{"formula": "C₁₀H₈P₃O₆V", "sg": "C2, No. 5", "xc": "r²SCAN+D3(BJ)-ATM", "average volume per atom [Å³ per atom]": 11.8}
{"formula": "pyrochlore Lu2Zr2O7", "sg": "Fd-3m", "xc": "r²SCAN", "lattice parameter a [Å]": 10.41, "crystallographic density D_x [g cm⁻³]": 7.584, "average nearest-neighbor distance [Å]": 2.126}